First-principles data

r²SCAN run on YTa3N6 (P21/m, no. 11), copper interstitial (Cu_i) (remark: may include the filling of a band) finished: Cu binding energy (one added atom) = -1.83 eV
r²SCAN run on MgIn2GeN4 (I-42m), interstitial Cu (remark: may include the filling of a band) finished: Cu binding energy (one added atom) = -3.27 eV
r²SCAN run on β-Ga2Se3 (Cc), interstitial Cu (remark: may include the filling of a band) finished: Cu binding energy (one added atom) = -1.04 eV
r²SCAN run on Lu4Al2O9 (P21/c), interstitial Cu finished: Cu binding energy (one added atom) = -3.15 eV, relaxation volume Ω_rel of an interstitial copper atom = 7.8 Å^3, total magnetic moment of the cell with one extra Cu atom relative to the pristine cell = 1 μB
r²SCAN run on Sc3GeN2 (P63/mmc, no. 194), copper interstitial (Cu_i) finished: Cu binding energy (one added atom) = -0.89 eV, relaxation volume Ω_rel of an interstitial copper atom = 9.9 Å^3, total magnetic moment of the cell with one extra Cu atom relative to the pristine cell = 0.00 μB
r²SCAN run on HfZr4C5 (I4/mmm, no. 139), copper interstitial (Cu_i) finished: Cu binding energy (one added atom) = -4.78 eV, relaxation volume Ω_rel of an interstitial copper atom = 15.7 Å^3, total magnetic moment of the cell with one extra Cu atom relative to the pristine cell = 0.00 μB
r2SCAN+rVV10 run on Hg2BeTe3 (Cmc21, no. 36), copper interstitial (Cu_i) (remark: may include the filling of a band) finished: Cu binding energy (one added atom) = -1.65 eV
r²SCAN run on diniobium trioxide (Nb2O3) (C2/c, no. 15), copper interstitial (Cu_i) finished: Cu binding energy (one added atom) = -3.74 eV, relaxation volume Ω_rel of an interstitial copper atom = 10.2 Å^3, total magnetic moment of the cell with one extra Cu atom relative to the pristine cell = 0.00 μB